uncharged 180° domain wall in an NbOI2-type monolayer of NbOI2, at +2% strain along the metal-oxygen chain axis with the other axis held, started within a pair of chains, two walls per 2 cells; r2SCAN+rVV10 (remark: not checked against measurements; the wall may be at a saddle, and functionals differ widely); wall line energy γDW (negative values indicate a preference for stripes) 1.43 meV/Å; maximum polar displacement between domain walls normalized to the single-domain value 0.99